Calculated properties

At the PBEsol level, the (110) surface of CoAgAl2 (P4/mmm) (8.1 Å film) shows an E_surf of 1.61 J m-2. According to WC, the (11-20) surface plane of MnBi (P6₃/mmc, hexagonal) (4.2-Å-thick slab) has an E_surf of 0.83 J m-2. At the optB88-vdW level, the (11-20) surface plane of ordered AlAs₀.₅Sb₀.₅ (R3m, rhombohedral) (6.3-Å-thick slab) (remark: doubtful: it includes the strain energy of another functional's geometry) shows an E_surf of 0.76 J m-2. At the PET-OMat-S (machine-learned potential) level, the (010) surface plane of NiCu₅ (C2/m, monoclinic) (11.3-Å-thick slab) shows an E_surf of 1.75 J m-2.